Calculated properties

## monolayer PtTeSe stacked on monolayer MoTeS
r2SCAN+rVV10 with HSE06 band edges results
remark: this method failed a lab check: barrier for holes
hole barrier from the lower sheet into the upper: -0.535 eV

## Cmm2 V2MoO8(010)/P6_3/mmc InSe(0001) junction
r2SCAN+rVV10 results
work of separation: 0.311 J/m²
shortest distance across: 3.24 Å
interface dipole: 0.501 eV